Crystal; Symmetry; Functional; Theoretical band gap [eV]
CuNbS2; P63/mmc; r²SCAN; 0.20